First-principles data

PBE0-D3(BJ)//ωB97X-D3(BJ) gives the gas-phase dissociative ionization e⁻ + CuCp(NCMe) → CuCp⁺ + MeCN + 2 e⁻ (NCMe: acetonitrile) (remark: not checked against measurements) a thermochemical threshold energy at 0 K of 9.01 eV.